Computed values

With r2SCAN+rVV10, we obtain for the (100) surface of Li2PbSiTe4 in I-42m an ionization potential of 5.57 eV.
Calculations on the (110) surface of MgVS2 in P4/mmm with r2SCAN+rVV10 yield an ionization potential of 4.01 eV.
With r2SCAN+rVV10, we obtain for a (100)-oriented surface of tetragonal NaIn₅Te₈ in I4̄m2 an ionization potential of 4.42 eV.
With DFT (r2SCAN), we obtain for the (110) surface of LiBeF3 in C2/c an ionization potential of 9.49 eV.